Calculated properties

formula; symmetry; system; method; work function φ [eV]; experimental value
Bi7Rb6Te14; #164; (0001) facet; r2SCAN+rVV10; 5.95; -
C49 Si2Ti; #63; (101) facet; r2SCAN meta-GGA; 4.24; Si2Ti (Fddd): work function = 3.95 eV
AlS6Ti2; #162; (11-22) facet; vdW-DF3-opt2; 5.28; -
Hf7N; #194; (10-12) facet; r2SCAN meta-GGA; 3.81; -
PdPt5; #12; (010) facet; r2SCAN meta-GGA; 5.28; -
Ge2La3; #148; (10-10) facet; r2SCAN meta-GGA; 2.89; -
BiN2Zr3; #194; (0001) facet; r2SCAN meta-GGA; 4.66; -
Ni2Si; #164; (0001) facet, non-spin-polarized; r2SCAN meta-GGA; 4.66; Ni2Si (Pnma): work function = 4.94 eV
In2PdPt; #164; (02-21) facet; r2SCAN meta-GGA; 4.16; -
CNb3Si3W2; #193; (10-11) facet; r2SCAN+rVV10; 4.26; -
RaIr2P2; P3221; (01-12) surface; r2SCAN meta-GGA; 3.47; -
Au5CuIn; #11; (010) facet; r2SCAN meta-GGA; 4.92; -
GaNiSn; #166; (0001) facet, non-spin-polarized; r2SCAN meta-GGA; 4.47; -
Fe3Pt; #223; (111) facet; r2SCAN meta-GGA; 4.26; -
C7Si2Zr8; #164; (0001) facet; r2SCAN meta-GGA; 5.03; -
As4HfLu2Mg; #139; (100) facet; r2SCAN meta-GGA; 4.08; -
Ge3Nb10S20Sc; #12; (001) facet; r2SCAN meta-GGA; 5.20; -
GaMgRh2; #194; (10-13) facet; r2SCAN meta-GGA; 4.38; -
WPd8; I4/mmm; (301) surface; r2SCAN meta-GGA; 5.00; -
SrRhAl4; Cmcm; (010) surface; r2SCAN meta-GGA; 3.90; -
YSi; Fm-3m; (331) surface; r2SCAN+rVV10; 3.31; -
Ca4Pt7Ga6; Im-3m; (211) surface; r2SCAN meta-GGA; 3.43; -
Fe3Ti2Zn; #164; (11-22) facet; r2SCAN meta-GGA; 3.64; -
O5Sc4; #87; (101) facet; r2SCAN meta-GGA; 2.93; -